Simulation summary

YNa2SbSe4 in P2/m, antimony-121 Mössbauer spectra; r2SCAN+rVV10; isomer shift against InSb (Sb): -8.37 mm/s; quadrupole coupling (Sb): -0.75 mm/s; field gradient Vzz (Sb): 1.72 ×10²¹ V/m²; field gradient's asymmetry (Sb): 0.33